Computed values

Q: What does r2SCAN+U give for triclinic Ni6CaK5O12 (space group P1) (remark: the magnetic order is undecided)?
A: The total magnetic moment per atom is 0.0 μB/atom.

Task: estimate the r2SCAN+rVV10 result for orthorhombic CH (space group Pnma).
Answer: total magnetic moment per atom 0.0 μB/atom

Q: What does r2SCAN+U give for WMoO4 (space group Cmmm)?
A: The total magnetic moment per atom is 0.7 μB/atom.

Q: What does r2SCAN+U give for orthorhombic Ti2O3 (space group Pbca) (remark: the magnetic order is undecided)?
A: The total magnetic moment per atom is 0.0 μB/atom.

Task: estimate the r2SCAN meta-GGA result for rhombohedral Ti2C (space group R-3m).
Answer: total magnetic moment per atom 0.0 μB/atom

Q: What does r2SCAN meta-GGA give for CsAcSiO4 (space group P212121)?
A: The total magnetic moment per atom is 0.0 μB/atom.

Q: What does r2SCAN meta-GGA give for trigonal Sc2Mn6S9 (space group P-31m)?
A: The total magnetic moment per atom is 0.0 μB/atom.

Q: What does r2SCAN+rVV10 give for monoclinic AlAuMg2O4 (space group P2/m)?
A: The total magnetic moment per atom is 0.0 μB/atom.

Task: estimate the r2SCAN+rVV10 result for rhombohedral In2NaN2 (space group R-3m).
Answer: total magnetic moment per atom 0.0 μB/atom

Q: What does r2SCAN meta-GGA give for orthorhombic GaPt (space group Pnma)?
A: The total magnetic moment per atom is 0.0 μB/atom.

Q: What does r2SCAN meta-GGA give for monoclinic InTl3Sb2Te2Se4 (space group C2/m)?
A: The total magnetic moment per atom is 0.0 μB/atom.

Q: What does HSE06 hybrid DFT give for tetragonal Al2Ca3Sb4 (space group I-42d)?
A: The total magnetic moment per atom is 0.0 μB/atom.

Task: estimate the rev-vdW-DF2 result for monoclinic CaICl (space group C2/m).
Answer: total magnetic moment per atom 0.0 μB/atom

Q: What does r2SCAN meta-GGA give for orthorhombic BeRuSi (space group Fdd2)?
A: The total magnetic moment per atom is 0.0 μB/atom.

Q: What does r2SCAN meta-GGA give for AlBS3 (space group P63)?
A: The total magnetic moment per atom is 0.0 μB/atom.

Q: What does r2SCAN meta-GGA give for rhombohedral DyKS2 (space group R-3m) (remark: 4f moments left out)?
A: The total magnetic moment per atom is 0.0 μB/atom.

Task: estimate the r2SCAN meta-GGA result for BePd2S3 (space group C2/m).
Answer: total magnetic moment per atom 0.0 μB/atom

Q: What does r2SCAN+rVV10 give for trigonal Ho3AsSeS (space group P3m1) (remark: 4f moments left out)?
A: The total magnetic moment per atom is 0.0 μB/atom.

Task: estimate the r2SCAN+U result for rhombohedral MoKO2 (space group R-3m).
Answer: total magnetic moment per atom 0.0 μB/atom

Task: estimate the r2SCAN meta-GGA result for KSc2Te4 (space group R-3m).
Answer: total magnetic moment per atom 0.0 μB/atom

Task: estimate the r2SCAN+rVV10 result for MoCoGa (space group F-43m).
Answer: total magnetic moment per atom 0.0 μB/atom

Task: estimate the r2SCAN meta-GGA result for cubic SnZn3 (space group Fm-3m).
Answer: total magnetic moment per atom 0.0 μB/atom

Q: What does r2SCAN+U give for orthorhombic ReCuO4 (space group Cmcm)?
A: The total magnetic moment per atom is 0.0 μB/atom.

Q: What does optB86b-vdW give for tetragonal AgI?
A: The total magnetic moment per atom is 0.0 μB/atom.